r²SCAN+rVV10 predicts that an O atom (bonded to 2 Ge of the surface) of reacted RuO4 (split into GeHO3Ru (with GeH from the slab, on Ge) and O (on Ge)) on H/Ge(100)-(2×1) (1 ML, one H per dimer atom) (areal coverage of 0.78 per square nanometer) (remark: other products may be lower) has a minimum adsorbate–substrate bond length d(O–Ge) of 1.79 Å, a maximum O–Ge bond distance to the substrate of 1.88 Å and a height relative to the topmost heavy atom of the surface before adsorption of 0.7 Å.

r²SCAN on r²SCAN+rVV10 geometries predicts that the reaction Si-O + CH3OH → Si-OCH3 + H-O of one molecule with one Si-O bond in Si2N2O in non-crystalline form (mean from a sample of 3 typical bonds) (remark: the same calculation in r2SCAN+rVV10 missed its lab check on reaction energies; a learned potential made the glass; at some sites the attacked bond doesn't fully break) has a reaction energy relative to the gas-phase molecule and the pristine glass (negative = exothermic) of 2.74 eV.

DD-PBE0 on HSE06 geometries predicts that a complex of a Zr-on-La substitution and interstitial O in hexagonal lanthanum oxide (charge 0, spin 1/2, about Cs symmetry, nucleus: La with 7 O at 2.33 to 2.91 Å, 5.29 Å from the atom with the most spin) (remark: this charge is never the stable one) has a spin-up minus spin-down electron count in the atom's Voronoi cell of 0.000 electrons.

rev-vdW-DF2 gives the band of the B-O stretch of O bonded to B and Hf (mixed with the B-O stretch of OH bonded to B and Hf; B-O stretch of O bonded to B and Si; one mode per cell) at the reacting site after the step B-O-H* + HfCl4 → B-O-HfCl3* + HCl (earlier: BCl3 binds at O-H and loses Cl as HCl, then H2O replaces the grafted group's Cl with OH, releasing HCl (twice)) on OH-terminated α-cristobalite SiO2(101) with 4.9 single Si-OH groups per nm² (computational cell 1.6 nm² in area) (remark: the product may have lower forms) an average length of the bonds undergoing the stretching vibration of 1.354 Å.

DFT (r2SCAN) gives an O atom (bonded to 3 Ga; 2.73 Å from the defect) at an O vacancy with one H 2.4 Å away (charge -1; as H on metal; the missing O was bonded to 4 Ga; the metals nearest to the vacant site are Ga at 1.2 Å, Ga at 1.5 Å, Ga at 3.2 Å, Ga at 3.4 Å and Ga at 3.4 Å) in am-Ga2O3 (remark: such values missed their lab check; a learned potential made the glass; metals trap two of the electrons) a C_Q (e²qQ/h) of ¹⁷O of 6.89 MHz and an electric field gradient asymmetry parameter of 0.45.

r²SCAN-D4//ωB97X-D3(BJ) gives an intermediate complex in the ligand exchange TaF5 + In(CH3)3 → Ta(CH3)F4 + In(CH3)2F in the gas phase (total spin 0, having both the existing and the new bonds) (remark: not checked against measurements) a 298 K enthalpy referenced to the isolated reactants of -75.4 kJ/mol.

r²SCAN ΔSCF predicts that a complex of a Be-on-Al substitution and a Te-on-As substitution in zinc-blende aluminum arsenide (space group F-43m) (charge 0, atom: Al with 3 As at 2.44 Å and 1 Te at 2.67 Å, 2.7 Å from the defect) (remark: such values missed their lab check, which had only other elements; one k-point can split like atoms by about 0.3 eV) has an Al 2p XPS chemical shift relative to the defect-free host of 0.23 eV, an initial-state Al 2p binding-energy shift with respect to the pristine crystal of 0.24 eV and a screening contribution to the Al 2p binding-energy shift with respect to the pristine crystal of -0.01 eV.

DFT (r2SCAN) predicts that Au self-diffusion along the Σ5 (001) twist grain boundary in fcc Au (remark: this method missed its lab check; may depend on the cell's width) has an energy barrier for migration of gold self-interstitials parallel to [310] of 0.24 eV and an energy barrier for migration of gold self-interstitials parallel to [-130] of 0.24 eV.

BEEF-vdW on rev-vdW-DF2 geometries gives an ordered monolayer of the silanetriol C11H24O3Si (O-H* + R-Si(OH)3 → O-Si(OH)2R* + H2O, R = undec-10-enyl) on hydroxylated α-Al2O3(0001) (15.3 bridging OH/nm²) (molecules packed at 5.11 per nm², 1 to a cell) (remark: not checked against measurements; the silanes aren't cross-linked) a SAM formation energy per molecule vs the unfunctionalized surface and gas-phase precursor (negative if exothermic) of -0.20 eV.

PBEsol ΔSCF on r²SCAN+rVV10 geometries gives a surface Hf atom (bonded to 6 O, and to O of the adsorbate; 1.1 Å below the adsorbate-free surface's top heavy atom) beside intact adsorbed hexafluoroacetylacetone (enol) on HfO2(001) (monoclinic, clean surface) (areal coverage of 0.95 per square nanometer) (remark: its lab check passed, but had no case like this; the surface is metastable, as it has a lower form; its calibration, in a metal, may not carry over; at best metastable, as a reacted form is lower; a bond of the surface opens; less sure for a transition metal in a compound) a binding energy Eb of the hafnium 4f7/2 level with respect to the vacuum level of the surface without adsorbates (calibrated to one measured line) of 21.89 eV.

hybrid DFT (HSE06) predicts that interstitial H (charge 0; as H on metal; nearest metals Zn at 1.7 Å, Zn at 1.8 Å, Zn at 3.0 Å, Zn at 3.1 Å and Zn at 3.3 Å) in amorphous ternary oxide containing gallium and zinc in a mole ratio of 1 to 5 (remark: not checked against measurements; a learned potential made the glass) has an E(q) − ½[E(q−1) + E(q+1)], positive when this form is never stable, hydride only at -1 of 2.14 eV.

ωB97M-V//ωB97X-D3(BJ) predicts that gaseous Ru(NH2NH)(OH)F4 (remark: spin-contaminated) has a 2S + 1 of the lowest-energy spin state of 3.

CCSD(T)//ωB97X-D3(BJ) gives the gas-phase dissociative ionization e⁻ + SnCl3(SMe) → SnCl2(SMe)⁺ + Cl + 2 e⁻ (remark: not checked against measurements) a thermodynamic threshold (T = 0 K) of 11.45 eV.

harmonic transition-state theory on rev-vdW-DF2 predicts that the reaction Ir(MeCp)(chd)* → Ir(chd)* + (MeCp)* on Ir(111) precovered with 7.4 O per nm² (1.61 nm² cell, chd: 1,3-cyclohexadiene) (remark: this method missed its lab check on clean surfaces' barriers; the path may rise further; any barrier to entering the layer is left out; only an estimate, as no saddle converged; may be too fast, as any rise to the separated fragments isn't counted) has a decadic logarithm of the reactive sticking coefficient at 300 °C in the absence of blocking by the layer of -4.2.

hybrid DFT (HSE06) predicts that As on O's site in monoclinic ZrO2 (space group P21/c) (on the O site with 4 Zr neighbours at a mean 2.21 Å, net spin 0 μB at charge +3 and 1 μB at charge +2, in a metastable form at charge +2) (remark: it has rearranged away from the named sites; one charge is never the lowest (negative U); the host also self-traps holes; such energies were too low in their lab check) has a vertical emission energy for radiative hole capture at charge state +2 of 3.53 eV.

transition-state theory on RPBE with r²SCAN+rVV10's prefactor gives a single Mo adatom on Al(111) with 0.25 ML Ru substituted into the top layer (remark: not checked against measurements; the adatom is only metastable, as it can enter the surface; a lower route may have been missed; a lower site may have been missed; the adatom is metastable, as it's lower once it enters or rearranges the surface; the adatom is partly embedded, or the surface buckles under it; functionals disagree on its spin; the added element's arrangement is assumed; the prefactor is assumed, and may be tenfold off; only a scale, as the barrier is under 3 kT) an adatom-surface atom exchange rate per path at 25 °C of 1.1e+12 s⁻¹, an adatom-surface atom exchange rate per path at 100 °C of 1.7e+12 s⁻¹, an adatom-surface atom exchange rate per path at 250 °C of 2.6e+12 s⁻¹ and an adatom-surface atom exchange rate per path at 400 °C of 3.4e+12 s⁻¹.

r²SCAN with HSE06 band edges + a polaron self-interaction correction gives an Ag-on-Ba substitution in rhombohedral barium titanate (remark: a charge may not be stable; this method missed its lab check on levels) a zero-phonon transition energy for electron capture by the q = 0 defect of 2.94 eV, a Franck–Condon shift for electron capture at charge 0 of 1.06 eV, an average phonon energy ⟨ħω⟩ for electron trapping at a defect of charge 0 of 52 meV, a lower bound on the Huang–Rhys factor S for electron capture in charge state 0 of 20.3, a classical barrier for electron capture by multiphonon emission at a center of charge 0 of 0.82 eV and an emission bandwidth at room temperature for electron capture by a center of charge 0 of 0.64 eV.

rev-vdW-DF2 predicts that the reaction Ti(CH3)Cp2* → TiCp2* + CH3* on N/Ti-terminated TiN(100) (remark: the barrier may be far too high, as the path may not begin at the reactant's lowest pose) has a transition-state Ti–C bond length for the bond being broken of 3.80 Å, an abs(ν_imag) at the TS, rigid slab of 190 cm^-1, a net QTAIM charge on the adsorbate in the transition state of -0.33 e and a ZPE correction to Ea,fwd of 0.05 eV.

r²SCAN+rVV10 gives Cl-covered In0.5Ga0.5As(110) at a coverage of 4.1 Cl atoms/nm², starting from the clean surface (periodic surface cell, 1.46 nm² in area) (remark: a rebuilt layer, which a real surface needn't reach; the alloy is an ordered stand-in) a number of cleaved back bonds in the supercell of 4.

hybrid DFT (HSE06) gives a complex of a Be-on-Al substitution and a C-on-N substitution in wurtzite aluminum nitride (charge -1, spin 1/2, about C3v symmetry, nucleus: C with 3 Al at 1.90 Å, part of the defect and with the most spin) an A_iso(¹³C) of 37.2 MHz, a dipolar ¹³C hyperfine coupling constant T (A∥ = a_iso + 2T) of 55.8 MHz, a spin-up minus spin-down electron count in the atom's Voronoi cell of 0.651 electrons, an atomic s spin population ρs (PAW sphere) of 0.016 electrons and an atomic p spin population ρp (PAW sphere) of 0.313 electrons.

HISS predicts that C on Si's site near the interface of SiO2 on 4H-SiC(1-100) (1.3 Å into the 4H-SiC from interface 2, at a site bonded to 3 C + 1 O) (remark: one site in one model; the same calculation in HSE06 missed its lab check) has a +1/0 CTL referenced to the 4H-SiC VBM of 0.07 eV.

DFT (r2SCAN) predicts that substitutional W on the Si site at a perfect 60° dislocation in silicon (space group Fd-3m) (Burgers vector 1/2⟨110⟩, line along ⟨110⟩, glide plane (111), core structure: glide set, with a 5/7 ring and its core atoms paired along the line, one defect per 15.4 Å of line) (remark: this method missed its lab check; the clean dislocation would itself be charged) has a segregation energy to the dislocation for charge state 0, sign chosen so that positive means attraction of 1.06 eV.

LAK on r²SCAN geometries predicts that an In atom (bonded to 6 O; 2.94 Å from the defect) at an O vacancy with one H 4.2 Å away (charge -1; as H on metal; the missing O was bonded to 2 In and 2 Ga; the metals nearest to the vacant site are In at 1.6 Å, Zn at 1.8 Å, Ga at 1.9 Å, Ga at 3.1 Å and Ga at 3.6 Å) in amorphous InGaZnO_x (In/Ga/Zn molar ratio 2/3/1) (remark: such values missed their lab check, which had only other elements; a learned potential made the glass; it may ionize in a larger cell; metals trap two of the electrons, and in HSE06 such forms are almost never as stable as charge +1) has a nuclear quadrupole interaction constant C_Q(¹¹⁵In) of 144 MHz.

harmonic transition-state theory on RPBE//rev-vdW-DF2 predicts that CH3CCHCCH2_ads → CH3CCHCCH_ads + H_ads on aluminum-terminated NiAl(100) has a log10 k_fwd (s⁻¹) at 200 °C of 3.4, a log10 k_fwd (s⁻¹) at 300 °C of 5.2, a log10 k_fwd (s⁻¹) at 400 °C of 6.5 and a log10 of the site-normalized backward rate constant in s⁻¹ at unit coverages, 300 °C of 4.6.